Na2Ta2Se3S (P3m1)
functional: HSE06
a: 3.476 Å
unit-cell parameter c: 14.79 Å
calculated density: 7.265 g/cc
mean NN distance: 2.641 Å
shortest Se–neighbor distance in the first coordination shell: 2.596 Å
longest Se–neighbour distance in the first coordination sphere: 2.926 Å

tetragonal potassium indium bromide K₃In₂Br₅ (I4/mmm)
functional: PBEsol
mh* (harmonic average over directions): 0.380 mₑ

cubic La-Al compound LaAl₂ (Fd3̄m), lattice parameters set to GdAl₂ values
functional: revTPSS
density of states within about 0.2 eV of the Fermi energy: 0.593 states/eV per atom

BN (P-6m2), +3% uniaxial strain along [1-100]
functional: rev-vdW-DF2
electron band mass: 0.75 mₑ

monoclinic ZnInSiN₃ (Cc), lattice parameters set to ZnInGeN₃ values
functional: r2SCAN
mh* (harmonic average over directions): 0.817 mₑ

rhombohedral perovskite LaAlO₃, strained +1.5% in shear between [0001] and [112̄0]
functional: PBEsol
remark: doubtful: two programs disagree under PBEsol
electron band mass: 0.71 mₑ

pyrochlore La₂Zr₂O₇, biaxially strained by +1% in the (001) plane
functional: SCAN
computed E_gap: 4.49 eV

tetragonal La-Cd-Sn compound La₅Cd₂Sn (I4/mcm), biaxially strained by -1.2% in the (001) plane
functional: PBEsol
density of states within about 0.4 eV of the Fermi energy: 1.280 states/eV per atom
total energy per atom referenced to zero strain: 1.701 meV/atom
mean in-plane normal stress in the tension-positive convention: -0.836 GPa

triclinic C₂₄H₁₀F₂₄N₁₀Co₂ (P1̄)
functional: HSE06
computed lowest direct bandgap: 4.228 eV

NiCu4Al2 (R-3m), +1.6% uniaxial strain along [11-20]
functional: r2SCAN
density of states within about 0.2 eV of the Fermi energy: 0.355 states/eV per atom
total energy per atom referenced to zero strain: 0.900 meV/atom
uniaxial tensile stress (negative in compression): 1.688 GPa

HfZrMo2O10 (P-1)
functional: r2SCAN
a: 5.772 Å
b: 5.816 Å
unit-cell parameter c: 7.793 Å
calculated density: 4.511 g/cc
mean NN distance: 1.827 Å

LN-type ZnSnO₃, under uniaxial strain of +1.2% in the [11̄00] direction
functional: HSE06
volume: 11.3 Å³/atom